r2SCAN meta-GGA gives an O atom (bonded to 2 In, 1 Ga and 1 Zn; 3.16 Å from the defect) at an O vacancy holding two H (charge 0; as two H on metals; the missing O was bonded to 1 Ga and 3 Zn; nearest metals Zn at 1.7 Å, Zn at 1.9 Å, Zn at 2.5 Å, Ga at 3.1 Å and In at 3.4 Å) in amorphous form of InGaZnO4 (remark: such values missed their lab check; a learned potential made the glass) a ¹⁷O C_Q of 2.83 MHz and a η (EFG) of 0.25.